e + PFCl₂ → F + PCl₂+ + 2e (dissociative ionization, gas phase) / PBE0-D3(BJ)//ωB97X-D3(BJ) (remark: not checked against measurements) / thermochemical threshold energy at 0 K: 13.52 eV
the gas-phase ion-pair formation e⁻ + IrCp(NH3) → Ir(NH3)⁺ + Cp⁻ + e⁻ / ωB97M-V//ωB97X-D3(BJ) (remark: not checked against measurements) / thermochemical threshold energy at 0 K: 8.44 eV
gas-phase dissociative ionization e⁻ + Ru(allyl)I(CO) → RuI(CO)⁺ + allyl + 2 e⁻ / ωB97M-V//ωB97X-D3(BJ) (remark: not checked against measurements) / thermochemical threshold energy at 0 K: 11.27 eV
reaction CF₃OO(g) + e⁻ → CF₃⁺(g) + O₂⁻(g) + e⁻, parent molecule: trifluoromethylperoxyl radical / PBE0-D3(BJ)//ωB97X-D3(BJ) (remark: not checked against measurements) / thermochemical threshold energy at 0 K: 10.34 eV
gas-phase ion-pair formation e⁻ + InCl3(NHMe2) → InCl3⁻ + HNMe2⁺ + e⁻ / r²SCAN-D4//ωB97X-D3(BJ) (remark: not checked against measurements) / thermochemical threshold energy at 0 K: 6.91 eV
dissociative attachment of a free electron to WOCl₄ (gas phase, products WOCl₃⁻ and Cl) / B2GP-PLYP-D3(BJ)//ωB97X-D3(BJ) (remark: not checked against measurements) / thermochemical threshold energy at 0 K: 0.76 eV
reaction CF₃CH₂CHF₂(g) + e⁻ → CHF₂CHCF₃⁺(g, rearranged) + H⁻(g) + e⁻, parent molecule: 1,1,1,3,3-pentafluoropropane / CCSD(T)//ωB97X-D3(BJ) (remark: not checked against measurements) / thermochemical threshold energy at 0 K: 12.87 eV
BCl₂⁻ + PH₃⁺ ion-pair channel of gas-phase BCl₂(PH₃) under electron impact / r²SCAN-D4//ωB97X-D3(BJ) (remark: not checked against measurements) / thermochemical threshold energy at 0 K: 9.52 eV
gas-phase ion-pair formation e⁻ + Li(dmae) → Li⁺ + dmae⁻ + e⁻, dmae: 2-dimethylaminoethoxo / ωB97M-V//ωB97X-D3(BJ) (remark: not checked against measurements) / thermochemical threshold energy at 0 K: 7.88 eV
gas-phase dissociative electron attachment e⁻ + 2-C4F8 → CF3CFCCF3 + F⁻, parent molecule: (E)-octafluoro-2-butene / ωB97M-V//ωB97X-D3(BJ) (remark: not checked against measurements) / thermochemical threshold energy at 0 K: 1.79 eV
e + POBr₂ → Br + POBr+ + 2e (dissociative ionization, gas phase) / ωB97M-V//ωB97X-D3(BJ) (remark: not checked against measurements) / thermochemical threshold energy at 0 K: 11.62 eV
gas-phase dissociative electron attachment e⁻ + Ti(NEtMe)2 → Ti(NEtMe)⁻ + NEtMe / r²SCAN-D4//ωB97X-D3(BJ) (remark: not checked against measurements) / thermochemical threshold energy at 0 K: 3.03 eV
the gas-phase dissociative ionization e⁻ + Co(MeCp)(CO) → Co(CO) + MeCp⁺ + 2 e⁻ / PBE0-D3(BJ)//ωB97X-D3(BJ) (remark: not checked against measurements; a ground state's spin is unsure) / thermochemical threshold energy at 0 K: 11.67 eV
gas-phase dissociative electron attachment e⁻ + AlMe(iBu) → AlMe + iBu⁻ / PBE0-D3(BJ)//ωB97X-D3(BJ) (remark: not checked against measurements) / thermochemical threshold energy at 0 K: 1.87 eV
gas-phase dissociative ionization e⁻ + HfF(NMe2) → Hf(NMe2) + F⁺ + 2 e⁻ / r²SCAN-D4//ωB97X-D3(BJ) (remark: not checked against measurements) / thermochemical threshold energy at 0 K: 24.26 eV
gas-phase dissociative ionization e⁻ + AuMe2(PMe3) → AuMe(PMe3) + CH3⁺ + 2 e⁻ / r²SCAN-D4//ωB97X-D3(BJ) (remark: not checked against measurements) / thermochemical threshold energy at 0 K: 10.39 eV